Relaxed structures from a DFT study of these cases, among others:
- the reaction ScI2* + F* + HI(g) → ScI3* + HF(g) at a top Sc atom (originally bonded to 6 F) on ScF3(100) at its sixfold site
- the reaction ScI3* → Sc vacancy + ScI3(g) at a top Sc atom (originally bonded to 6 F) on ScF3(100) at its sixfold site
- the reaction Sc* + 3 F* → Sc vacancy + ScF3(g) at a top Sc atom (originally bonded to 6 F) on ScF3(100) at its sixfold site
- the reaction Sc* + 3 F* + 3 HI(g) → Sc vacancy + ScI3(g) + 3 HF(g) at a top Sc atom (originally bonded to 6 F) on ScF3(100) at its sixfold site
- the etch reaction ScF3(s) + 3 HI(g) → ScI3(g) + 3 HF(g) of bulk ScF3 (Pm-3m)
- the reaction ScI2* + F* + SiI4(g) → ScI3* + SiFI3(g) at a top Sc atom (originally bonded to 6 F) on ScF3(100) at its sixfold site
- the reaction Sc* + 3 F* + 3 SiI4(g) → Sc vacancy + ScI3(g) + 3 SiFI3(g) at a top Sc atom (originally bonded to 6 F) on ScF3(100) at its sixfold site
- a top Sc atom (originally bonded to 6 F) carrying 2 I (the surface has 2 F fewer) on ScF3(100) at its sixfold site

They can include metastable forms and reference structures, such as a clean host or a free molecule. Learned potentials proposed many of the starting structures, and made any amorphous part.

A slab (F87I3Sc30), relaxed in r2SCAN+rVV10 with the first 35 atoms held:
120
Lattice="12.7155 0 0 0 12.7155 0 0 0 32.5" pbc="T T F"
F 8.837 1.39 6.002
F 1.21 3.934 6.002
F 6.298 6.477 6
F 11.379 9.02 6.001
F 3.749 11.561 6.002
Sc 8.912 1.263 7.825
Sc 1.282 3.806 7.824
Sc 6.368 6.349 7.822
Sc 11.455 8.892 7.823
Sc 3.825 11.435 7.824
F 10.866 0.598 7.906
F 0.639 1.844 7.917
F 3.237 3.141 7.907
F 5.725 4.387 7.915
F 8.323 5.684 7.906
F 10.812 6.931 7.918
F 0.694 8.227 7.903
F 3.183 9.474 7.919
F 5.78 10.771 7.904
F 8.268 12.017 7.918
F 4.487 0.663 8.087
F 6.963 1.904 8.101
F 9.573 3.205 8.089
F 12.049 4.447 8.099
F 1.943 5.748 8.091
F 4.419 6.989 8.096
F 7.029 8.292 8.088
F 9.506 9.533 8.1
F 12.117 10.835 8.087
F 1.877 12.076 8.102
Sc 0.005 0.001 8.293
Sc 5.091 2.544 8.293
Sc 10.177 5.087 8.293
Sc 2.548 7.63 8.292
Sc 7.634 10.173 8.293
F 9.007 1.133 10.001
F 1.334 3.717 9.984
F 6.363 6.288 9.98
F 11.603 8.824 9.97
F 3.9 11.457 9.992
F 12.599 0.037 10.227
F 4.95 2.654 10.199
F 10.134 5.199 10.198
F 2.455 7.656 10.21
F 7.54 10.322 10.201
F 6.956 1.833 11.839
F 3.271 9.492 11.829
F 9.525 9.503 11.769
Sc 6.358 6.343 11.934
Sc 11.436 8.901 11.913
Sc 8.895 1.266 11.97
F 9.519 3.191 12.01
Sc 1.288 3.811 11.955
F 1.856 5.754 11.99
F 6.913 8.29 12.035
Sc 3.818 11.418 11.969
F 1.875 12.007 12.003
F 0.679 1.878 12.072
F 5.79 4.431 12.137
F 12.07 4.421 12.061
F 8.279 5.777 12.085
F 10.852 6.989 12.119
F 5.768 10.877 12.137
F 4.391 0.642 12.156
Sc 5.103 2.525 12.243
F 3.214 3.238 12.203
Sc 10.176 5.084 12.245
F 4.42 6.915 12.192
Sc 2.539 7.645 12.248
F 0.63 8.295 12.247
Sc 7.649 10.157 12.226
F 12.037 10.823 12.198
Sc 0.019 0.008 12.285
F 10.822 0.663 12.291
F 8.329 12.047 12.272
F 8.556 1.526 13.975
F 1.207 3.717 14.002
F 6.468 6.383 14.022
F 11.222 8.903 13.997
F 2.729 8.453 14.088
F 8.264 9.745 14.096
F 3.641 11.342 14.052
F 5.302 2.533 14.189
F 10.094 5.11 14.195
F 0.339 0.051 14.3
F 2.205 6.128 14.609
F 5.952 10.402 14.754
F 10.763 0.78 15.207
F 8.172 12.069 15.704
Sc 1.563 4.538 15.76
F 12.337 5.109 15.773
F 4.746 0.448 15.926
Sc 8.897 1.287 15.907
F 3.314 3.557 15.867
Sc 6.455 6.301 15.932
Sc 2.62 7.667 15.906
Sc 11.382 8.926 15.897
Sc 7.597 10.16 15.945
Sc 4.437 11.194 15.871
F 11.885 10.855 15.98
F 9.641 3.139 16.136
F 4.511 6.852 16.09
F 0.64 8.372 16.079
Sc 12.34 0.09 16.193
Sc 5.093 2.504 16.285
F 5.892 4.449 16.297
Sc 10.326 5.082 16.301
F 8.326 5.749 16.27
F 10.713 7.143 16.263
F 7 8.22 16.318
F 3.704 9.322 16.342
F 7.081 1.919 16.403
F 9.523 9.58 16.446
F 2.029 6.095 17.043
F 6.067 10.846 17.113
I 0.441 2.523 17.503
I 2.007 11.717 17.518
F 4.688 2.383 18.063
F 10.494 5.033 18.123
I 10.215 0.092 18.288

A slab (F87I3Sc30), relaxed in r2SCAN+rVV10 with the first 35 atoms held:
120
Lattice="12.7155 0 0 0 12.7155 0 0 0 32.5" pbc="T T F"
F 8.837 1.39 6.002
F 1.21 3.934 6.002
F 6.298 6.477 6
F 11.379 9.02 6.001
F 3.749 11.561 6.002
Sc 8.912 1.263 7.825
Sc 1.282 3.806 7.824
Sc 6.368 6.349 7.822
Sc 11.455 8.892 7.823
Sc 3.825 11.435 7.824
F 10.866 0.598 7.906
F 0.639 1.844 7.917
F 3.237 3.141 7.907
F 5.725 4.387 7.915
F 8.323 5.684 7.906
F 10.812 6.931 7.918
F 0.694 8.227 7.903
F 3.183 9.474 7.919
F 5.78 10.771 7.904
F 8.268 12.017 7.918
F 4.487 0.663 8.087
F 6.963 1.904 8.101
F 9.573 3.205 8.089
F 12.049 4.447 8.099
F 1.943 5.748 8.091
F 4.419 6.989 8.096
F 7.029 8.292 8.088
F 9.506 9.533 8.1
F 12.117 10.835 8.087
F 1.877 12.076 8.102
Sc 0.005 0.001 8.293
Sc 5.091 2.544 8.293
Sc 10.177 5.087 8.293
Sc 2.548 7.63 8.292
Sc 7.634 10.173 8.293
F 8.977 1.061 9.984
F 1.295 3.667 9.995
F 6.43 6.257 9.979
F 11.59 8.795 9.97
F 3.828 11.339 9.982
F 12.647 0.151 10.225
F 4.992 2.7 10.198
F 10.114 5.227 10.204
F 2.504 7.869 10.194
F 7.561 10.331 10.202
F 9.517 9.514 11.739
F 9.508 3.187 11.766
F 1.874 5.772 11.767
Sc 8.901 1.271 11.941
F 6.971 1.85 11.887
Sc 6.349 6.351 11.927
Sc 11.424 8.906 11.925
F 4.42 0.648 12.01
Sc 1.294 3.835 11.961
F 4.425 6.936 12.031
F 6.919 8.289 12.04
F 5.751 10.848 12.034
F 12.039 10.838 12.004
Sc 3.817 11.432 11.951
F 1.885 12.059 12.039
F 12.062 4.427 12.143
F 10.838 6.969 12.076
Sc 5.104 2.526 12.244
F 3.2 3.195 12.194
F 5.784 4.436 12.174
Sc 10.157 5.06 12.23
F 8.278 5.79 12.217
Sc 2.521 7.623 12.229
F 0.624 8.297 12.227
F 3.226 9.515 12.233
Sc 7.643 10.164 12.229
Sc 0.001 0.002 12.281
F 10.811 0.668 12.27
F 0.655 1.921 12.277
F 8.303 12.059 12.316
F 1.478 4.342 13.934
F 8.711 1.543 13.984
F 6.306 6.432 14.019
F 11.326 9.06 14.016
F 8.396 9.645 14.043
F 3.806 11.558 14.003
F 9.854 4.329 14.096
F 5.314 2.439 14.189
F 2.533 7.444 14.192
F 0.033 12.431 14.285
F 6.184 10.554 14.607
F 10.58 6.629 14.653
F 1.01 2.048 15.128
F 11.003 1.419 15.277
F 8.364 12.037 15.66
F 12.155 4.506 15.768
Sc 11.212 8.141 15.756
F 3.815 9.321 15.803
Sc 4.588 11.167 15.765
Sc 9.061 1.28 15.896
Sc 1.456 3.911 15.861
Sc 10.227 4.992 15.932
Sc 6.387 6.308 15.921
Sc 7.755 10.116 15.859
F 3.338 3.243 15.973
F 0.446 8.134 16.025
F 4.877 0.403 16.053
Sc 12.685 0.68 16.08
F 5.94 4.405 16.181
F 8.323 5.746 16.176
F 7.051 8.21 16.204
Sc 5.225 2.435 16.309
F 4.528 6.814 16.345
Sc 2.604 7.691 16.278
F 9.64 9.263 16.348
F 7.227 1.849 16.353
F 1.967 5.753 16.399
F 9.569 3.196 16.556
F 6.195 10.729 17.015
F 10.823 6.615 17.061
I 1.924 11.589 17.144
I 10.602 12.424 17.932
F 2.493 8.129 18.048
F 5.013 2.441 18.126
I 0.561 2.617 18.266

A slab (F87I3Sc30), relaxed in r2SCAN+rVV10 with the first 35 atoms held:
120
Lattice="12.7155 0 0 0 12.7155 0 0 0 32.5" pbc="T T F"
F 8.837 1.39 6.002
F 1.21 3.934 6.002
F 6.298 6.477 6
F 11.379 9.02 6.001
F 3.749 11.561 6.002
Sc 8.912 1.263 7.825
Sc 1.282 3.806 7.824
Sc 6.368 6.349 7.822
Sc 11.455 8.892 7.823
Sc 3.825 11.435 7.824
F 10.866 0.598 7.906
F 0.639 1.844 7.917
F 3.237 3.141 7.907
F 5.725 4.387 7.915
F 8.323 5.684 7.906
F 10.812 6.931 7.918
F 0.694 8.227 7.903
F 3.183 9.474 7.919
F 5.78 10.771 7.904
F 8.268 12.017 7.918
F 4.487 0.663 8.087
F 6.963 1.904 8.101
F 9.573 3.205 8.089
F 12.049 4.447 8.099
F 1.943 5.748 8.091
F 4.419 6.989 8.096
F 7.029 8.292 8.088
F 9.506 9.533 8.1
F 12.117 10.835 8.087
F 1.877 12.076 8.102
Sc 0.005 0.001 8.293
Sc 5.091 2.544 8.293
Sc 10.177 5.087 8.293
Sc 2.548 7.63 8.292
Sc 7.634 10.173 8.293
F 9.009 1.124 10.007
F 1.329 3.719 9.98
F 6.393 6.267 9.971
F 11.6 8.813 9.962
F 3.839 11.341 9.974
F 12.601 0.073 10.229
F 4.978 2.713 10.192
F 10.135 5.195 10.202
F 2.474 7.751 10.213
F 7.572 10.338 10.201
F 9.552 9.602 11.747
F 7 1.929 11.857
Sc 1.288 3.811 11.938
Sc 6.357 6.359 11.924
Sc 11.429 8.909 11.905
Sc 3.825 11.446 11.943
F 4.486 0.641 11.996
Sc 8.907 1.271 11.976
F 9.603 3.169 12.002
F 1.931 5.721 12.036
F 6.997 8.276 12.009
F 5.729 10.78 12.025
F 1.9 12.098 11.968
F 0.601 1.919 12.133
F 12.099 4.492 12.08
F 8.25 5.702 12.111
F 4.449 7.019 12.062
F 10.782 7.012 12.117
Sc 5.114 2.541 12.235
F 3.183 3.153 12.189
F 5.703 4.475 12.174
F 0.613 8.263 12.218
F 3.166 9.547 12.214
Sc 7.646 10.169 12.237
F 12.104 10.811 12.185
Sc 0.021 0.008 12.29
F 10.806 0.595 12.311
Sc 10.172 5.088 12.257
Sc 2.533 7.639 12.269
F 8.248 12.083 12.305
F 8.634 1.538 13.991
F 1.275 3.821 14.001
F 6.388 6.452 14.008
F 11.236 8.906 13.977
F 3.746 11.606 13.988
F 8.362 9.666 14.062
F 5.304 2.475 14.176
F 10.066 5.09 14.207
F 2.535 7.489 14.23
F 0.362 0.047 14.305
F 6.171 10.688 14.595
F 10.887 0.928 15.276
F 3.893 9.386 15.717
F 8.34 12.052 15.666
F 12.228 4.723 15.85
Sc 4.576 11.267 15.752
Sc 8.961 1.279 15.922
F 3.263 3.33 15.87
Sc 1.434 4.142 15.904
Sc 6.415 6.348 15.924
Sc 11.412 8.896 15.879
Sc 7.697 10.164 15.884
F 11.832 10.859 15.898
F 4.796 0.503 16.015
F 5.89 4.453 16.146
F 0.619 8.43 16.106
Sc 12.381 0.024 16.214
F 9.61 3.142 16.225
F 10.8 7.072 16.165
F 7.011 8.27 16.2
Sc 5.159 2.52 16.293
Sc 10.249 5.076 16.332
F 8.284 5.79 16.312
F 4.55 6.876 16.312
Sc 2.685 7.857 16.32
F 7.135 1.884 16.397
F 1.997 5.909 16.442
F 9.557 9.519 16.475
F 6.138 10.81 17.022
I 2.071 11.525 17.355
I 0.563 2.314 17.82
F 4.815 2.546 18.089
F 2.698 8.148 18.123
F 10.478 5.084 18.15
I 10.244 12.714 18.291

A slab (F87I3Sc30), relaxed in r2SCAN+rVV10 with the first 35 atoms held:
120
Lattice="12.7155 0 0 0 12.7155 0 0 0 32.5" pbc="T T F"
F 8.837 1.39 6.002
F 1.21 3.934 6.002
F 6.298 6.477 6
F 11.379 9.02 6.001
F 3.749 11.561 6.002
Sc 8.912 1.263 7.825
Sc 1.282 3.806 7.824
Sc 6.368 6.349 7.822
Sc 11.455 8.892 7.823
Sc 3.825 11.435 7.824
F 10.866 0.598 7.906
F 0.639 1.844 7.917
F 3.237 3.141 7.907
F 5.725 4.387 7.915
F 8.323 5.684 7.906
F 10.812 6.931 7.918
F 0.694 8.227 7.903
F 3.183 9.474 7.919
F 5.78 10.771 7.904
F 8.268 12.017 7.918
F 4.487 0.663 8.087
F 6.963 1.904 8.101
F 9.573 3.205 8.089
F 12.049 4.447 8.099
F 1.943 5.748 8.091
F 4.419 6.989 8.096
F 7.029 8.292 8.088
F 9.506 9.533 8.1
F 12.117 10.835 8.087
F 1.877 12.076 8.102
Sc 0.005 0.001 8.293
Sc 5.091 2.544 8.293
Sc 10.177 5.087 8.293
Sc 2.548 7.63 8.292
Sc 7.634 10.173 8.293
F 9.029 1.172 9.969
F 1.342 3.75 10.001
F 6.393 6.32 9.986
F 11.589 8.857 10.005
F 3.881 11.46 9.993
F 12.593 0.019 10.23
F 4.973 2.621 10.202
F 10.103 5.136 10.201
F 2.444 7.656 10.202
F 7.503 10.264 10.195
F 9.5 9.459 11.778
Sc 8.91 1.272 11.915
F 6.972 1.831 11.907
Sc 6.359 6.35 11.943
F 3.292 9.493 11.86
F 0.71 1.867 12.019
Sc 1.284 3.809 11.982
F 10.893 6.958 12.047
Sc 11.428 8.903 11.979
Sc 3.816 11.426 11.971
F 9.476 3.199 12.075
F 5.816 4.424 12.091
F 12.055 4.378 12.08
F 1.818 5.765 12.055
F 8.287 5.811 12.12
F 4.414 6.897 12.127
F 5.774 10.925 12.126
F 1.864 11.993 12.054
F 8.343 12.061 12.114
F 4.372 0.657 12.173
Sc 5.1 2.535 12.249
F 3.226 3.27 12.21
Sc 2.537 7.649 12.23
F 0.65 8.343 12.239
F 6.899 8.299 12.154
Sc 7.646 10.172 12.213
F 11.993 10.847 12.249
Sc 0.015 0.014 12.297
F 10.828 0.707 12.298
Sc 10.18 5.095 12.252
F 8.682 1.333 13.978
F 1.203 3.644 14.032
F 6.383 6.298 14.035
F 11.21 8.733 14.04
F 3.651 11.294 14.038
F 2.75 8.275 14.11
F 8.353 10.043 14.068
F 5.318 2.565 14.193
F 10.119 5.129 14.204
F 0.235 0.26 14.313
F 2.308 5.933 14.72
F 5.996 10.306 14.711
F 12.306 10.703 15.319
F 4.979 0.354 15.796
Sc 1.547 4.395 15.838
F 12.358 5.046 15.815
Sc 4.489 11.105 15.834
Sc 8.886 1.281 15.875
Sc 6.453 6.229 15.947
Sc 7.626 10.11 15.933
F 10.679 0.381 15.999
F 3.255 3.332 15.97
Sc 2.631 7.534 15.96
Sc 11.477 8.953 15.994
F 9.688 3.084 16.058
F 0.718 8.256 16.129
F 8.191 12.074 16.073
F 4.549 6.82 16.24
F 7.044 8.158 16.234
Sc 12.576 12.454 16.239
Sc 5.098 2.403 16.286
F 5.845 4.382 16.308
Sc 10.352 5.101 16.305
F 8.327 5.684 16.255
F 10.802 7.125 16.343
F 3.622 9.289 16.309
F 9.512 9.5 16.283
F 7.134 1.951 16.421
F 2.036 5.948 17.114
F 6.065 10.704 17.104
I 0.17 2.367 17.517
I 2.4 12.042 17.545
F 4.798 2.2 18.077
F 10.394 4.917 18.126
I 11.582 10.714 18.421
